With AM05, we obtain for the point defect H_i[0] in ZrSi2C3 (No. 25) (24-atom cell, from the pure elements) (remark: doubtful: it includes the strain energy of another functional's geometry) a formation energy of 0.36 eV.

With HSE06, we obtain for the point defect Cu_i[0] in intermetallic Ba2Sr2Cu (No. 123) (30-atom cell, from the pure elements) (remark: doubtful: it includes the strain energy of another functional's geometry) a formation energy of 0.21 eV.

With PBEsol, we obtain for the point defect v_Pd[0] in intermetallic WPd2Ag (No. 123) (32-atom cell, from the pure elements) a formation energy of 2.40 eV.

With PBEsol, we obtain for the point defect v_O[0] in RaMnTeO6 (No. 149) (27-atom cell, from the pure elements) (remark: doubtful: the cell isn't fully relaxed) a formation energy of 2.90 eV.

Calculations on the point defect v_Fe[0] in intermetallic ScFeAl2 (No. 123) (32-atom cell, from the pure elements) with MACE-MPA-0 (machine-learned potential) yield a formation energy of 0.73 eV.

With MS1, we obtain for the point defect v_Sc[0] in intermetallic MgScNi4 (No. 216) (24-atom cell, from the pure elements) (remark: doubtful: it includes the strain energy of another functional's geometry) a formation energy of 3.76 eV.

With PBEsol, we obtain for the point defect v_Ge[0] (site 2 of 3) in Sn3Ge3Si8 (No. 160) (42-atom cell, from the pure elements) (remark: doubtful: a label or description may not fit the structure that was computed) a formation energy of 1.28 eV.

Calculations on a neutral In-on-Nb antisite in Nb2In (I4/mmm) (27-atom cell, Nb-rich) with r2SCAN yield a formation energy of 0.59 eV.

Calculations on a neutral Pd vacancy (next to 3 Ag, 6 Pd and 5 Sc) in Sc3Pd4Ag (R-3m) (32-atom cell, from the pure elements) with optB88-vdW (remark: doubtful: it includes the strain energy of another functional's geometry) yield a formation energy of 1.52 eV.

With PBEsol, we obtain for the point defect v_Zn[0] in intermetallic Ba4ZnAl (No. 123) (24-atom cell, from the pure elements) a formation energy of 0.81 eV.

Calculations on the point defect v_O[0] in Zr4CO (No. 30) (24-atom cell, from the pure elements) with PBEsol yield a formation energy of 6.04 eV.

With optPBE-vdW, we obtain for the point defect v_N[0] (4-fold site) in palladium nickel nitride PdNi3N (No. 8) (30-atom cell, from the pure elements) (remark: doubtful: it includes the strain energy of another functional's geometry) a formation energy of -0.18 eV.

With LAK, we obtain for the point defect H_i[0] in Li2SiO3 (lithium metasilicate) (No. 36) (36-atom cell, from the pure elements) (remark: doubtful: it includes the strain energy of another functional's geometry) a formation energy of 4.51 eV.

With r2SCAN, we obtain for a neutral Mg-on-Cu antisite in MgCuSb (Cmc21) (24-atom cell, from the pure elements) a formation energy of 0.72 eV.

Calculations on the point defect Si_Ge[0] (14-fold site) in Ta2WGe3Si3 (No. 5) (27-atom cell, from the pure elements) with HSE06 (remark: doubtful: it includes the strain energy of another functional's geometry) yield a formation energy of -0.50 eV.

Calculations on the point defect Nb_Ni[0] in intermetallic NbCo4Ni (No. 216) (24-atom cell, from the pure elements) with r2SCAN+rVV10 yield a formation energy of -0.52 eV.

With PET-OMAD-S (machine-learned potential), we obtain for the point defect v_Zr[0] in zirconium niobium oxide ZrNbO4 (No. 12) (36-atom cell, from the pure elements) a formation energy of 3.18 eV.

With PET-OMat-S (machine-learned potential), we obtain for a neutral Ar interstitial in KMg2Cd2As3 (R-3m) (32-atom cell, from the pure elements) a formation energy of 1.92 eV.

Calculations on a neutral Ta vacancy (site 3 of 3) in Hf2Ta3Mo3C8 (P1) (32-atom cell, from the pure elements) with PET-OMAD-S (machine-learned potential) yield a formation energy of 4.83 eV.

Calculations on a neutral Te vacancy (next to 3 Bi and 3 Sb) in BiSb2Te3 (P-3m1) (48-atom cell, from the pure elements) with MACE-MPA-0 (machine-learned potential) (remark: doubtful: it includes the strain energy of another functional's geometry) yield a formation energy of 1.53 eV.

With r2SCAN, we obtain for the point defect v_Te[0] (site 2 of 2) in La6Sb2AsTe3 (No. 2) (36-atom cell, from the pure elements) a formation energy of 4.52 eV.

Calculations on a neutral Tl-on-Te antisite (site 2 of 4) in Tl2SnTe5 (Fmmm) (32-atom cell, from the pure elements) with HSE06 (remark: doubtful: it includes the strain energy of another functional's geometry) yield a formation energy of 0.12 eV.

With HSE06, we obtain for the point defect La_i[0] in intermetallic La2Ir (No. 164) (27-atom cell, La-rich) (remark: doubtful: it includes the strain energy of another functional's geometry) a formation energy of 2.23 eV.

Calculations on the point defect v_Zn[0] in intermetallic CsKZnSn (No. 40) (32-atom cell, from the pure elements) with r2SCAN+rVV10 yield a formation energy of 0.83 eV.